Simulation summary

Calculations on Os on the Ga site (Os_Ga) in ZnGaInO4 (#10) (ordered cation arrangement, net magnetization 1 μB (q = +2), 0 μB (q = +1)) with r²SCAN (remark: the spin is unsure; such energies were too low in their lab check) yield an optical ionization energy (vertical) for electron detrapping from charge +1 of 1.35 eV and a vertical optical emission energy, defect to valence band, charge +1 before capture of 0.44 eV.

With CCSD(T)//ωB97X-D3(BJ), we obtain for the gas-phase reaction NH3 + cyclo[OSiH2OSiH2OSiH2OSiH2] → NH2SiH2OSiH2OSiH2OSiH2OH (second reactant: a molecular model of a siloxane ring of four Si; surface modeled: silica) (remark: not checked against measurements) a H(TS) − H(separated reactants) at 298 K on the singlet (S = 0) surface of 126.6 kJ mol⁻¹.

With r2SCAN molecular dynamics, we obtain for one impact of a neutral 25 eV Ar atom on HfO2(-111) (monoclinic, clean surface) (incident along the normal, aimed at a point 0.1 Å from the middle of the widest gap between the top atoms, on a line that passes 0.30 Å from O 2.0 Å below the top and 1.78 Å from Hf 1.5 Å below the top, slab at 0 K) (remark: not checked against measurements; one trajectory, not a mean) a number of substrate bonds left broken of 0.00.

Calculations on Pca2₁ Hf0.5Zr0.5O2 with 9.38% Pb on cation sites, compensated by vacancies on 4.69% of O sites (zero stress, one Zr15Hf14Pb3O61 special quasirandom structure (SQS)) with r2SCAN+rVV10 yield an effective number of nearest neighbors of O of 3.2 and an average first-shell bond length of O of 2.132 Å.

Calculations on a Cl atom (bonded to Si, and to Mo of the surface; one of 2 alike) of intact adsorbed Si(nPr)Cl3 on clean Mo(110) surface (0.89 nm⁻² coverage) with r2SCAN ΔSCF on r2SCAN+rVV10 geometries (remark: its lab check passed, but had no case like this; at best metastable, as a reacted form is lower) yield a Cl 2p3/2 BE (vs. E_F, one-point calibration to experiment) of 200.67 eV.

Calculations on an O atom (bonded to 2 In and 1 Ga at 1.84 to 2.09 Å) in amorphous oxide with a metal composition of In:Ga:Zn = 2:2:1 (defect-free, melt-quenched sample 8) with LAK on r2SCAN geometries (remark: such values missed their lab check; a learned potential made the glass) yield a ¹⁷O C_Q of 4.42 MHz.

With PBE0-D3(BJ)//ωB97X-D3(BJ), we obtain for the gas-phase dissociation RuMe(CO)2 → Ru(CO)2 + CH3 (remark: not checked against measurements) a bond dissociation energy (BDE) at 0 K of 2.23 eV.

Calculations on gaseous V(OiPr)3 (name: triisopropoxovanadium) with ωB97X-D3(BJ) yield a center-to-ligand d_min(V–O) of 1.761 Å, a center-to-ligand d_max(V–O) of 1.795 Å, a smallest O–V–O bond angle of 113 degrees and a max. bond angle O-V-O of 125 degrees.

Calculations on w-AlN with 6.25% Si and 2.08% compensating vacancies on the cation sublattice ((0001) film, equibiaxial strain +2%, one SQS realization, cell contents Al44Si3N48) with r2SCAN+rVV10 yield an average AIM (Bader) charge of Al of 2.50 e, an average AIM (Bader) charge of Si of 3.14 e and an average AIM (Bader) charge of N of -2.49 e.

Calculations on the gas-phase dissociative electron attachment e⁻ + Ti(NHMe)4 → Ti(NHMe)3⁻ + NHMe with B2GP-PLYP-D3(BJ)//ωB97X-D3(BJ) (remark: not checked against measurements; a ground state's spin is unsure) yield an E_th (thermochemical, 0 K) of 3.84 eV.

Calculations on the gas-phase dissociative electron attachment e⁻ + TaCl2(OEt) → TaCl2⁻ + OEt with B2GP-PLYP-D3(BJ)//ωB97X-D3(BJ) (remark: not checked against measurements; a ground state's spin is unsure; a structure keeps a stray imaginary mode) yield an E_th (thermochemical, 0 K) of 3.65 eV.

With harmonic transition-state theory on RPBE//rev-vdW-DF2, we obtain for the elementary step Hf(NH2)* → Hf(NH)* + H* at the Hf/N-terminated (100) surface of HfN (remark: the program warned about an electronic state; the barrier may be too low, as DFT didn't follow the whole path) a decadic logarithm of the forward rate coefficient in s⁻¹ at 200 °C of 5.7, a decadic logarithm of the forward rate coefficient in s⁻¹ at 300 °C of 7.0, a decadic logarithm of the forward rate coefficient in s⁻¹ at 400 °C of 7.9 and a log₁₀(k_−1/s⁻¹), reverse step, per site with θ = 1 for each reacting adsorbate, T = 300 °C of 0.2.

With harmonic transition-state theory on optB88-vdW//rev-vdW-DF2, we obtain for cleavage of bromine from surface-bound SiBrI3, with SiI3 and Br both staying adsorbed, on tetragonal WSi2(112) terminated by silicon (remark: the same calculation in rev-vdW-DF2 missed its lab check on barriers; the barrier may be far too high, as the path may not begin at the reactant's lowest pose; the saddle is mainly another motion than the bond's breaking; further bonds break past the saddle) a log₁₀(k_−1/s⁻¹), reverse step, per site with θ = 1 for each reacting adsorbate, T = 300 °C of 1.7 and a reactive sticking coefficient at 300 °C (log10) of 0.0.

Calculations on a Zn atom (bonded to 4 O; 3.11 Å from the defect) at interstitial H (charge +1; as a hydroxyl; nearest metals Zn at 2.3 Å, Zn at 2.3 Å, In at 2.6 Å, Ga at 2.8 Å and In at 3.0 Å) in amorphous In-Ga-Zn oxide (In:Ga:Zn = 2:1:1) with HSE06 on r2SCAN geometries (remark: such values missed their lab check; a learned potential made the glass) yield a ⁶⁷Zn quadrupolar coupling constant C_Q of 9.3 MHz.

With GGA-PBEsol, we obtain for the band of the C-H stretch of CH bonded to three C (5 modes per cell) at the reacting site before the step C-H* + MoO2Cl2 → C-MoO2Cl* + HCl on diamond(111), with one H on each top C atom (0.9 nm² cell) (remark: not checked against measurements) an infrared intensity per cell for polarization perpendicular to the surface of 64 km/mol.

Calculations on AlBr adsorbed on W(110) with RPBE//rev-vdW-DF2 (remark: the same calculation in rev-vdW-DF2 missed its lab check on binding energies) yield a Gibbs adsorption energy within the harmonic approximation at 200 °C and 10 Pa of -1.33 eV, a Gibbs adsorption energy within the harmonic approximation at 300 °C and 10 Pa of -1.09 eV and a Gibbs adsorption energy within the harmonic approximation at 400 °C and 10 Pa of -0.85 eV.

With B2GP-PLYP-D3(BJ)//ωB97X-D3(BJ), we obtain for the dissociative (e,2e) reaction of gas-phase CHF2O leading to neutral COF2 and the H⁺ ion (parent molecule: difluoromethoxy radical) (remark: not checked against measurements) an E_th (thermochemical, 0 K) of 13.69 eV.

Calculations on a Ge dangling bond (backed by three Ge) near the interface of SiO2 on Ge(001) (1.1 Å into the Ge from interface 2, total charge 0, reaction: Ge• + H2 → Ge-H + H) with r2SCAN+rVV10 (remark: one path at one site in one model; the end was held apart, and is no minimum; not checked against measurements) yield an energy difference between final and initial states, E_f − E_i of 1.51 eV.

With HSE06-D3(BJ)//r2SCAN+rVV10, we obtain for the etch step (*O)3Si(OH) + HF(g) + H2O(g) → (*O)2SiF(OH) + *OH + H2O(g) (HF breaking the Si-O back bond, with H2O as the proton's relay) on amorphous SiO2 surface with 1.4 free OH/nm² (initial coordination shell of the reacting Si: 4 O at 1.62, 1.63, 1.65 and 1.66 Å, scissile bond 1.66 Å, supercell area 1.45 nm²) (remark: not checked against measurements; one patch of a glass that a learned potential made; one site of one small amorphous model; the surface is metastable, as it has a lower form) an energy of reaction from infinitely separated reactants to surface-bound products prior to desorption of -2.63 eV.

With r²SCAN, we obtain for an O atom (neighbours Ga at 1.84 Å (which has 4 O), Ga at 1.87 Å (5 O), Zn at 2.02 Å (4 O)) in amorphous oxide with a metal composition of In:Ga:Zn = 1:1:2 (defect-free, melt-quenched sample 4) (remark: not checked against measurements; a learned potential made the glass) an initial-state O 1s core-level binding energy shift relative to the O average in the defect-free film of -0.07 eV.

With optB88-vdW//rev-vdW-DF2, we obtain for cyclo[C(CH2)CHCHCHCH]_ad + O_ad → cyclo[C(CH2)CCHCHCH]_ad + OH_ad on the (111) surface of Pt (remark: the same calculation in rev-vdW-DF2 missed its lab check) an activation barrier with respect to the separately adsorbed reactants of 1.53 eV.

With optB88-vdW//rev-vdW-DF2, we obtain for NH2* on Al/Ni-terminated NiAl(110) (0.94 nm² of surface per periodic cell) (remark: not checked against measurements; the surface itself rearranges) an integral formation energy per adsorbate at 10.7 nm⁻², NH3(g)/H2(g) references of -0.38 eV and an integral formation energy per adsorbate at 12.8 nm⁻², NH3(g)/H2(g) references of -0.28 eV.

With HSE06 on r2SCAN+rVV10 geometries, we obtain for rock salt-type AlN:Ga (50% of cations) (zero stress, one Al24Ga24N48 special quasirandom structure (SQS)) (remark: the same calculation in r2SCAN+rVV10 missed its lab check) a total energy relative to the wurtzite structure of 666.4 meV per formula unit.

Calculations on the reaction TiF* + H* → Ti* + HF* on Al-terminated Al3Ti(110) with rev-vdW-DF2 (remark: this method missed its lab check; a lower minimum lies just before the saddle) yield an activation barrier with respect to the separately adsorbed reactants of 2.42 eV.

Calculations on host O atom near the interface of a-HfO2 on a-InGaZn4O7 (4.0 Å into the amorphous InGaZn4O7 from interface 2, total charge +1, reaction: O-H → H on another O, sought towards the channel's middle) with r²SCAN (remark: one path at one site in one model; not checked against measurements) yield a barrier for the forward reaction of 0.41 eV, an activation energy for the reverse reaction, E_a,r of 0.17 eV and an energy difference between final and initial states, E_f − E_i of 0.24 eV.

With PBEsol ΔSCF on r2SCAN+rVV10 geometries, we obtain for a C atom (in C4H12N2Sn; bonded to 3 H and N; one of 4 alike) of reacted Sn(NMe2)4 (split into C4H12Cl2N2Sn (with Cl2 from the slab, with no bond to the surface) and 2 × C2H6N (on Si)) on chlorine-passivated Si(100)-2×1 surface with a single Cl on every dimer atom (0.85 nm⁻² coverage) (remark: its lab check passed, but had no case like this; other products may be lower) a C 1s core-electron binding energy (CEBE) from the adsorbate-free substrate's vacuum level on a scale anchored to one measured line of 290.87 eV.

Calculations on a shorted GaN thin-film capacitor (wurtzite structure, (0001) orientation) with ZrB2(0001) electrodes terminated by zirconium (8-cation-layer film, ZrB2 (AlB2 structure) strained to the film lattice, abrupt monodomain model, polarization pointing from the first layer to the last) with r2SCAN+rVV10 (remark: not checked against measurements) yield an average cation Bader charge in cation layer 7 of 1.26 e and an average cation Bader charge in cation layer 8 of 0.88 e.

Calculations on the initial uptake of tricarbonyl(trimethylenemethane)ruthenium after the inhibitor (dimethylamino)trimethylsilane (100 Pa; a full layer wherever it stays) on bare C54-TiSi2(001) versus amorphous SiO2 with 4.1 OH per nm² (precursor at 10 Pa) with transition-state theory on r2SCAN+rVV10 (no better than guessing on published processes) (remark: this method missed its lab check on sticking probabilities; first steps on ideal surfaces, not a film's selectivity; one patch of a glass that a learned potential made; the limits are for a further step that takes 1 s or no time; the reference surface relaxed to a lower form; the slab has a lower form; this approach missed its lab check on selectivity; uptake on SiO2 is rough; uptake on TiSi2(001) is rough) yield a lower bound of log10 of the TiSi2(001)-to-SiO2 uptake-rate ratio at 150 °C of 27.9, a lower bound of log10 of the TiSi2(001)-to-SiO2 uptake-rate ratio at 250 °C of 20.0, an upper end of the estimated range of log10 of the TiSi2(001)-to-SiO2 uptake rate ratio at 150 °C of 37.5 and an upper end of the estimated range of log10 of the TiSi2(001)-to-SiO2 uptake rate ratio at 250 °C of 33.4.

Calculations on Ruddlesden-Popper-type Ca2SnO4 (stress-free, space group Pbca, the ideal Ruddlesden-Popper cell's axes a ≤ b, single domain at 0 K and fixed strain) with r2SCAN+rVV10 with PBEsol's Born charges and ε∞ (remark: not checked against measurements) yield a b-axis large-signal dielectric constant κ for a ±1 MV/cm field swing of 13.1, an induced polarisation along the b axis at 1 MV/cm of 1.07 μC/cm² and a b-axis energy storage density (ESD) at 1 MV/cm of 0.54 J/cm³.

With r2SCAN+rVV10, we obtain for single-layer MoS2 after substitution of 2.9 S/nm² by F (simulation cell with a 1.40 nm² cross-section parallel to the surface) a number of broken back bonds per cell of 0.0.

With rev-vdW-DF2, we obtain for the reaction C2H5* + O* → CH3CH* + OH* on Rh(111) a C-H bond length in the transition state (breaking bond) of 1.50 Å, a H···O distance in the TS geometry (bond making) of 1.38 Å, a magnitude of the imaginary frequency at the transition state in the rigid-slab approximation of 1519 cm^-1, a net Bader charge of the adsorbate at the transition state of -0.73 e and a ZPE difference between transition state and initial state of -0.17 eV.

With BEEF-vdW on rescaled rev-vdW-DF2 geometries, we obtain for P in place of one N atom 0.8 Å below the N-terminated ε-TaN(10-11) surface (remark: the same calculation in rev-vdW-DF2 missed its lab check on pure metals) a substitution energy (P taken from gaseous PH3 minus 3/2 H2, N returned to gaseous NH3 minus 3/2 H2) of 0.04 eV and a segregation energy E_seg with respect to the same type of site at a depth of 4.8 Å (negative if this site is favoured) of -2.82 eV.